Simulation summary

crystal; symmetry; functional; remark; energy of mixing from Li3VO4 and Li3SbO4 in the P2/c structure [meV/atom]
Li6VSbO8; P2; LAK; doubtful: it includes the strain energy of another functional's geometry; 8.168